Calculated properties

Task: estimate the PBEsol-1/2 result for AgP15 (space group P-1).
Answer: difference between the minimum direct gap and the fundamental gap in PBEsol-1/2 0.16 eV